Computed values

We ran r2SCAN with HSE06 band edges on a substitutional N impurity at the O site in Ge1 O5 Sr3 (space group P4/ncc) (Wyckoff position 16g (0.08, 0.66, 0.4)) and found that its unpaired electrons (charge +1) is 2, its unpaired electrons (charge 0) is 1 and its unpaired electrons (charge -1) is 0.00. We ran r2SCAN with HSE06 band edges on Li vacancy in Li2CN2 (space group I4/mmm) (remark: further charges may be stable) and found that its unpaired electrons (charge 0) is 1 and its unpaired electrons (charge -1) is 0.00.